DFT results

Q: What does HSE06 on r2SCAN geometries give for an O atom (bonded to 2 In and 1 Zn at 1.98 to 2.12 Å) in amorphous InGaZnO4 of low density (4.75 g/cm³) (defect-free, quenched sample 3) (remark: such values missed their lab check; a learned potential made the glass)?
A: The C_Q (e²qQ/h) of ¹⁷O is -3.32 MHz.